First-principles data

We ran DFT (r2SCAN) on an In atom (bonded to 6 O; 3.63 Å from the defect) at interstitial H (charge +1; as a hydroxyl; nearest metals Zn at 2.3 Å, In at 2.5 Å, In at 2.6 Å, Ga at 2.8 Å and Zn at 3.0 Å) in InGaZnO4 in the amorphous phase (remark: such values missed their lab check, which had only other elements; a learned potential made the glass) and found that its ¹¹⁵In NQCC (C_Q) is 115 MHz and its asymmetry parameter η of the electric field gradient tensor is 0.81. We ran LAK on r²SCAN geometries on an In atom (bonded to 6 O; 3.36 Å from the defect) at interstitial H (charge +1; as a hydroxyl; nearest metals Ga at 2.4 Å, In at 2.5 Å, Zn at 2.8 Å, Ga at 2.9 Å and In at 3.4 Å) in amorphous multicomponent oxide with In, Ga and Zn cations in a mole ratio of 2:2:1 (remark: such values missed their lab check, which had only other elements; a learned potential made the glass) and found that its ¹¹⁵In NQCC (C_Q) is 254 MHz. We ran HSE06 on r²SCAN geometries on an In atom (bonded to 6 O; 3.69 Å from the defect) at interstitial H (charge -1; as H on metal; nearest metals In at 1.8 Å, Zn at 1.8 Å, In at 2.8 Å, Zn at 2.8 Å and Zn at 3.0 Å) in amorphous In-Ga-Zn oxide (In:Ga:Zn = 3:1:2) (remark: such values missed their lab check, which had only other elements; a learned potential made the glass; usually not the lowest form at this charge; includes a lasting rearrangement of the glass) and found that its ¹¹⁵In NQCC (C_Q) is -69 MHz. We ran HSE06 on r²SCAN geometries on an In atom (neighbours O at 2.16, 2.18, 2.32, 2.33 and 2.38 Å; H at 1.75 Å; nearest metal In at 3.20 Å; 1.75 Å from the defect) at interstitial H (charge -1; as H on metal; nearest metals In at 1.7 Å, In at 2.1 Å, In at 3.1 Å, Ga at 3.2 Å and Ga at 3.4 Å) in amorphous multicomponent oxide with In, Ga and Zn cations in a mole ratio of 4:1:1 (remark: such values missed their lab check, which had only other elements; a learned potential made the glass; usually not the lowest form at this charge) and found that its ¹¹⁵In NQCC (C_Q) is -397 MHz and its asymmetry parameter η of the electric field gradient tensor is 0.57. We ran HSE06 on r²SCAN geometries on an In atom (bonded to 5 O and 1 H; to 5 O without the defect; 1.91 Å from the defect) at interstitial H (charge -1; as H on metal; nearest metals In at 1.9 Å, In at 1.9 Å, In at 2.5 Å, In at 2.8 Å and Zn at 3.3 Å) in amorphous multicomponent oxide with In, Ga and Zn cations in a mole ratio of 5:1:3 (remark: such values missed their lab check, which had only other elements; a learned potential made the glass; usually not the lowest form at this charge) and found that its ¹¹⁵In NQCC (C_Q) is 179 MHz. We ran LAK on r²SCAN geometries on an In atom (bonded to 6 O at 2.09 to 2.43 Å) in amorphous In-Ga oxide (In:Ga = 1:1) (defect-free, quenched sample 4) (remark: such values missed their lab check, which had only other elements; a learned potential made the glass) and found that its ¹¹⁵In NQCC (C_Q) is -161 MHz. When an In atom (bonded to 5 O at 2.06 to 2.21 Å) in In2O3 in the amorphous phase (sample 3, generated by quenching, no defect introduced) is calculated with r²SCAN with semicore states (remark: such values missed their lab check, which had only other elements; a learned potential made the glass), the ¹¹⁵In NQCC (C_Q) is -237 MHz. We ran DFT (r2SCAN) on an In atom (bonded to 5 O at 2.06 to 2.29 Å) in amorphous multicomponent oxide with In, Ga and Zn cations in a mole ratio of 1:1:2 (sample 2, generated by quenching, no defect introduced) (remark: such values missed their lab check, which had only other elements; a learned potential made the glass) and found that its ¹¹⁵In NQCC (C_Q) is -190 MHz and its asymmetry parameter η of the electric field gradient tensor is 0.38. When an In atom (with a share of the trapped electrons; neighbours O at 2.20, 2.21, 2.33, 2.37 and 2.39 Å; nearest metal In at 3.18 Å; 2.86 Å from the defect) at interstitial H (charge -1; as a hydroxyl; nearest metals Zn at 2.5 Å, In at 2.7 Å, In at 2.7 Å, In at 2.9 Å and Ga at 3.1 Å) in amorphous multicomponent oxide with In, Ga and Zn cations in a mole ratio of 4:2:3 is calculated with DFT (r2SCAN) (remark: such values missed their lab check, which had only other elements; a learned potential made the glass; it may ionize in a larger cell; metals trap two of the electrons, and in HSE06 such forms are almost never as stable as charge +1; the sign means little, as η is near 1), the ¹¹⁵In NQCC (C_Q) is 74 MHz and the asymmetry parameter η of the electric field gradient tensor is 0.94. We ran DFT (r2SCAN) on an In atom (bonded to 6 O; 2.76 Å from the defect) at interstitial H (charge +1; as a hydroxyl; nearest metals In at 2.4 Å, In at 2.5 Å, Ga at 2.6 Å, In at 2.8 Å and In at 3.0 Å) in amorphous In-Ga-Zn oxide (In:Ga:Zn = 2:1:1) (remark: such values missed their lab check, which had only other elements; a learned potential made the glass) and found that its ¹¹⁵In NQCC (C_Q) is 202 MHz and its asymmetry parameter η of the electric field gradient tensor is 0.44. We ran DFT (r2SCAN) on an In atom (bonded to 5 O; 3.67 Å from the defect) at an O vacancy holding one H (charge +1; as H on metal; the missing O was bonded to 1 In, 1 Ga and 2 Zn; nearest metals Ga at 1.8 Å, Zn at 2.0 Å, Zn at 2.4 Å, In at 2.6 Å and Zn at 3.5 Å) in amorphous multicomponent oxide with In, Ga and Zn cations in a mole ratio of 2:1:3 (remark: such values missed their lab check, which had only other elements; a learned potential made the glass) and found that its ¹¹⁵In NQCC (C_Q) is 374 MHz and its asymmetry parameter η of the electric field gradient tensor is 0.20.